First-principles data

| crystal | space group | case | theory | remark | electron affinity (EA) [eV] |
|---|---|---|---|---|---|
| LiAlTe2 | I-42d | (110)-oriented surface, 20.2 Å slab | DFT (PBEsol) | - | 3.61 |
| CuF3 | C2/m | nanosheet, thickness 1 layer | r2SCAN+D4 | - | 8.40 |
| cubic double perovskite Cs2KInCl6 | - | (110)-oriented surface, 15.4 Å slab | mTASK | - | 1.54 |
| AlGeTe3 | P-31m | nanosheet, thickness 1 layer | rVV10 | - | 4.38 |
| GaAl2N2P | P3m1 | (11-20)-oriented surface, 8.3 Å slab | r2SCAN meta-GGA | - | 4.00 |
| PuOF | P4/nmm | (100)-oriented surface, 5.9 Å slab | HSE06 hybrid DFT | doubtful | 1.18 |
| La3BiSe2 | P-3m1 | (10-10)-oriented surface, 7.6 Å slab | r2SCAN meta-GGA | - | 2.95 |
| Cd2GeSe4 | I-42m | (101)-oriented surface, 21.0 Å slab | r2SCAN meta-GGA | - | 4.33 |
| Si2Se | - | point defect Se_Si⁰ (next to 2 Se and 2 Si) in a sheet, supercell size: 24 atoms | optPBE-vdW | doubtful | 4.86 |
| ordered Ga0.4Al0.6P0.6Sb0.4 | Imm2 | (010)-oriented surface, 10.1 Å slab | r2SCAN meta-GGA | - | 4.38 |
| Mg2Pb3S4Se | R-3m | (11-20) surface, 8.0 Å film | HSEsol | doubtful: the cells may differ in a second way, such as a distortion that only some of them made, so their differences needn't come from the stated change | 3.14 |
| Rb2KOCl | Cmcm | (110) surface, 3.9 Å film | HSE06 hybrid DFT | - | 0.91 |
| HfZrTiS6 | - | point defect Cl_S (next to 2 Hf and 1 Zr) in a sheet, 3.33% Cl doping | TM | - | 5.35 |
| ZrS2Br2 | C2/m | sheet, 3 layers | HISS | - | 4.28 |
| K2PbSn2Se4 | C2/m | (010)-oriented surface, 8.3 Å slab | MS1 | - | 2.43 |
| Eu2CN2Cl2 | C2/m | (010) surface, 10.3 Å film | HSE12 | - | 1.21 |
| CsCdTlCl6 | P312 | (11-20) surface, 10.2 Å film | HISS | - | 4.76 |
| Fr2RbNbTe4 | I-42m | (100) surface, 18.4 Å film | vdW-DF-cx | doubtful: the cells may differ in a second way, such as a distortion that only some of them made, so their differences needn't come from the stated change | 3.63 |
| Ca3InN3 | P63/m | (0001)-oriented surface, 12.5 Å slab | rMS-RPBEl | - | 2.81 |
| Ca2HgSn | Fm-3m | (110)-oriented surface, 16.0 Å slab | r2SCAN meta-GGA | - | 3.17 |
| PbCd2SeTe2 | Cm | (010) surface, 6.8 Å film | DFT-LDA | - | 4.05 |
| K2Li2ThS4 | C2/m | (010) surface, 8.2 Å film | r2SCAN meta-GGA | - | 2.59 |
| CaZnGe | P63/mmc | (11-20)-oriented surface, 4.2 Å slab | r2SCAN meta-GGA | - | 3.17 |
| FePd2O6 | - | point defect Pd_Fe⁰ in a sheet, supercell size: 36 atoms | r2SCAN+rVV10 | doubtful: the cells may differ in a second way, such as a distortion that only some of them made, so their differences needn't come from the stated change | 7.02 |
| 6H-PbI2 | P3m1 | nanosheet, 2L | DFT-LDA | - | 4.26 |
| MgSnBi2 | I-42d | (110)-oriented surface, 7.1 Å slab | DFT (PBEsol) | - | 4.31 |
| Cs2IrOCl5 | Cmcm | (001)-oriented surface, 8.6 Å slab | DFT-LDA | - | 5.19 |
| Ga3BNAs3 | Cm | (010)-oriented surface, 3.7 Å slab | DFT (PBEsol) | - | 3.58 |
| As2Se3 | - | nanosheet | r2SCAN meta-GGA | - | 4.42 |
| Cu2ZnSiSSe3 | Cm | (010) surface, 7.7 Å film | r2SCAN meta-GGA | - | 3.91 |
| RhAsTe | - | slab cut parallel to the (001) plane, around 12 angstroms thick, outermost arsenic swapped out for bismuth | r2SCAN meta-GGA | - | 4.38 |
| SnNb2O6 | C2/c | (001)-oriented surface, 8.3 Å slab | optPBE-vdW | - | 4.47 |